Within r2SCAN meta-GGA, PdAu (P2/m) is found to have a spectral extent of optical hyperbolicity of 0.00 eV and an average interband contribution to Im(ε) in the 800–2500 nm range of 32.